First-principles data

- amorphous 2:1:3 indium-gallium-zinc oxide, In atom (neighbours O at 2.03, 2.10, 2.30 and 2.44 Å; nearest metal In at 2.99 Å; 1.72 Å from the defect) with the most spin in its sphere at an O vacancy with one H 2.1 Å away (charge 0; as H on metal; the missing O was bonded to 2 In, 1 Ga and 1 Zn; the metals nearest to the vacant site are In at 1.7 Å, In at 1.8 Å, Ga at 2.5 Å, Zn at 2.6 Å and Zn at 3.2 Å): r2SCAN (remark: not checked against measurements; a learned potential made the glass; this method's Ga and In couplings were 30 to 70% too small in two measured radicals; the isotropic part lacks core polarization; this form is never the stable one in HSE06) a$_{iso}$(¹¹⁵In) 2145 MHz, principal value of A(¹¹⁵In) with the smallest magnitude 2049 MHz, middle eigenvalue of the In-115 hyperfine matrix (ordered by magnitude) 2056 MHz, largest-magnitude principal value of the ¹¹⁵In hyperfine tensor 2329 MHz
- amorphous InGaZnO$_4$ cooled from the melt at 270 K/ps, In atom (neighbours O at 2.10, 2.12, 2.15, 2.17 and 2.25 Å; H at 2.30 Å; nearest metal Zn at 3.07 Å; 2.28 Å from the defect) at an O vacancy holding one H (charge 0; as H on metal; the missing O was bonded to 2 In, 1 Ga and 1 Zn; nearest metals Ga at 1.8 Å, Zn at 2.0 Å, In at 2.3 Å, In at 3.6 Å and In at 3.7 Å): HSE06 on r²SCAN geometries (remark: not checked against measurements; a learned potential made the glass; this method's Ga and In couplings were 30 to 70% too small in two measured radicals; the isotropic part lacks core polarization; this form is never the stable one in HSE06) a$_{iso}$(¹¹⁵In) 73.6 MHz, principal value of A(¹¹⁵In) with the smallest magnitude 71.5 MHz, middle eigenvalue of the In-115 hyperfine matrix (ordered by magnitude) 72.0 MHz, largest-magnitude principal value of the ¹¹⁵In hyperfine tensor 77.4 MHz